triclinic C10H16I2N4S2Zn (P-1) | r2SCAN+rVV10 | occupation n_2p per C atom 2.9 | centre of gravity of the occupied C 2p states with respect to the top of the valence band -5.43 eV | occupation n_3p per S atom 4.0 | centre of gravity of the occupied S 3p states with respect to the top of the valence band -2.68 eV | occupation n_5p per I atom 5.6 | centre of gravity of the occupied I 5p states with respect to the top of the valence band -0.72 eV
Ca2PdGa3 (Fmmm) | r2SCAN | density of states at the Fermi energy 0.45 per eV per atom
monoclinic Ba2SnIr3O12 (C2) | r2SCAN | occupation n_5p per Ba atom 5.9 | centre of gravity of the occupied Ba 5p states with respect to the top of the valence band -12.20 eV | occupation n_5s per Sn atom 0.6 | centre of gravity of the occupied Sn 5s states with respect to the top of the valence band -7.18 eV | occupation n_5p per Sn atom 0.8 | centre of gravity of the occupied Sn 5p states with respect to the top of the valence band -4.83 eV
orthorhombic Ba3Zn2In3 (Cmcm) | r2SCAN | ΔE_f -0.44 eV/atom